First-principles data

Crystal & Symmetry & System & Functional & Near-Fermi-level density of states (DOS, window half-width ≈ 0.2 eV) [states/eV per atom] & E(ε) − E(0) [meV/atom] & Average in-plane stress (σxx + σyy)/2 (tensile > 0) [GPa] \\
\hline
Ni4Hg3Sn3 & P2/m, #10 & +1.5% equibiaxial strain in (001) & PBE & 0.507 & 2.948 & 1.802 \\